Simulation summary

compound	space group	theory	remark	ΔEf [eV atom⁻¹]
CuBiH4	Cmmm	SevenNet-l3i5 (machine-learned potential)	doubtful: it relaxed to a cell whose proportions differ from the given one's by over 8%	0.40